Computed values

Formula & Case & Functional & Remark & E(+1/-1) − E$_v$, orthorhombic HfO$_2$ [eV] \\
\hline
interstitial H near the interface of orthorhombic HfO2(100) on amorphous SiO2 & 1.9 Å into the amorphous SiO2 from interface 1, bonded to 1 O at charge +1, bonded to 1 Si at charge -1 & TASK & one site in one model; its depth differs with its charge; the same calculation in HSE06 missed its lab check & 3.51 \\